Computed values

Calculations on AsCd2Cs4Mg2Sb3 (Fmm2, #42) (under 2 GPa pressure) with MS-B86bl yield a directionally averaged hole effective mass (harmonic mean) of 0.395 m0. With r²SCAN+D3(BJ), we obtain for C12H10CuN12 (P-1, #2) (+1.5% biaxial strain parallel to (001)) (remark: doubtful) a directionally averaged hole effective mass (harmonic mean) of 2.813 m0. Calculations on Na2Se4SiZn (I-4, #82) (under 6 GPa pressure) with vdW-DF yield a directionally averaged hole effective mass (harmonic mean) of 0.493 m0. Calculations on Br4NbOTl (C2, #5) with LDA yield a directionally averaged hole effective mass (harmonic mean) of 0.562 m0. Calculations on As2BaHfO8 (P-3m1, #164) (lattice fixed to that of BaHfP2O8) with LMBJ (remark: doubtful) yield a directionally averaged hole effective mass (harmonic mean) of 2.529 m0. With r²SCAN+D3(BJ), we obtain for C14H12N2O4 (P-1, #2) (remark: doubtful) a directionally averaged hole effective mass (harmonic mean) of 3.736 m0. With SCAN, we obtain for SrPdO3 (P63/mmc) a directionally averaged hole effective mass (harmonic mean) of 2.139 m0. With AM05, we obtain for ordered Sn2.5Ge0.5N4 (R-3m, #166) a directionally averaged hole effective mass (harmonic mean) of 0.794 m0. Calculations on Ba3O9Ti2Zr (Pmm2, #25) (+2% biaxial strain parallel to (010)) with LDA (remark: doubtful) yield a directionally averaged hole effective mass (harmonic mean) of 1.305 m0. Calculations on CoSb2-type iridium pernitride with TM yield a directionally averaged hole effective mass (harmonic mean) of 0.394 m0. With vdW-DF-cx, we obtain for Ba2S2Se2Sn (P21/m, #11) (remark: doubtful) a directionally averaged hole effective mass (harmonic mean) of 0.488 m0. With r2SCAN, we obtain for IrAuS4 (P2/m) (+2.25% biaxial strain in the (001) plane) (remark: doubtful) a directionally averaged hole effective mass (harmonic mean) of 0.836 m0. With PBEsol, we obtain for AgHgSI (Pmma) (remark: doubtful: it relaxed to a cell whose proportions differ from the given one's by over 8%) a directionally averaged hole effective mass (harmonic mean) of 1.127 m0. Calculations on BrCl4Cs2IPt (I4mm, #107) with BEEF-vdW yield a directionally averaged hole effective mass (harmonic mean) of 1.320 m0. Calculations on boron nitride (P-6m2, #187) (+3% strain along [1-100], no Poisson relaxation) with HLE16 (remark: doubtful) yield a directionally averaged hole effective mass (harmonic mean) of 1.928 m0. With PBEsol, we obtain for Al2BaO6Ti (I-42m, #121) a directionally averaged hole effective mass (harmonic mean) of 1.129 m0.